Task: estimate the HISS result for interstitial H near the interface of amorphous ZrO2 on amorphous Al2O3 (2.2 Å into the amorphous Al2O3 from interface 1, bonded to 1 O at charge +1, bonded to 1 Al at charge -1) (remark: one site in one model; a metastable level in HSE06; the H stays a proton, with its electrons on the stack's own atoms; the same calculation in HSE06 missed its lab check).
Answer: E(+1/0) − E_V, with E_V of amorphous ZrO2 5.44 eV and E(0/-1) − E_V, with E_V of amorphous ZrO2 3.78 eV